CdMnIn$_{4}$Se$_{8}$ (P$\bar{4}$, tetragonal) by hybrid DFT (HSE06) => calculated least direct gap 1.96 eV
KMgAuSe$_{2}$ (Cmme, orthorhombic) by hybrid DFT (HSE06) => calculated least direct gap 2.89 eV, calculated band gap with spin-orbit coupling 2.69 eV, calculated least direct gap with spin-orbit coupling 2.74 eV